Simulation summary

Calculations on TiW4C5 (space group No. 166) with r²SCAN yield a ΔHf of -0.30 eV atom⁻¹.